Simulation summary

crystal  symmetry  system  functional  remark  calculated energy band gap [eV]  measured
URuAl5  P4/mmm  -  HSE06 hybrid DFT  not the ground state  0.00  -
PbTe  P63/mmc  +1% uniaxial strain along [0001]  HSE06 hybrid DFT  -  0.52  unstrained PbTe (rock salt, Fm-3m): band gap 0.32 eV (300 K)